We ran SevenNet-0 (machine-learned potential) on HfZrNbN3 [P3m1] and found that its elastic constant C44 is 122.1 GPa, its Poisson's ratio (Hill average) is 0.367, its longitudinal speed of sound in a polycrystal is 6.491 km/s, its transverse speed of sound in a polycrystal is 2.973 km/s and its elastic Debye temperature is 439.2 K.

When the zinc silicon nitride(11-20) surface [R-3m] (8.5 Å thick film) is calculated with LDA (remark: doubtful: it includes the strain energy of another functional's geometry), the surface energy is 2.76 J/m².

When the (11-20) surface of Al2AsSb [R3m] (6.3 Å film) is calculated with r2SCAN, the surface energy is 0.73 J/m².

When the In2AlP3(010) surface [Cc] (18.2 Å thick film) is calculated with HSE06@PBE, the ionization potential is 5.79 eV.

We ran HSE06@PBE on Li2NbBiO6 [R-3] and found that its calculated band gap is 2.55 eV.

When the RuRhAl2(110) surface [P4/mmm] (8.4 Å thick film) is calculated with PET-OMat-S (machine-learned potential), the surface energy is 2.05 J/m².

We ran r2SCAN on the ordered Hf0.5Ti0.5O2(001) surface [C2/m] (6.5 Å thick film) and found that its ionization potential is 6.98 eV.

When a two-dimensional structure of Ta3Br4Cl4 is calculated with PET-OMAD-S (machine-learned potential) (remark: doubtful: the cell and its end members may not have kept one structure), the energy of mixing from Ta3Br8 and Ta3Cl8 as such sheets is 2.151 meV/atom.